crystal	symmetry	functional	result
TiVRu2Si4	P4/mmm	r²SCAN	formation energy -0.43 eV/atom
Ti4SiC2Sb	P-6m2	PBEsol+DMFT	maximum dynamically screened moment of a d shell in the paramagnetic state 0.085 Bohr magnetons; instantaneous d-shell moment (maximum over sites) 1.583 Bohr magnetons; effective mass enhancement 1.110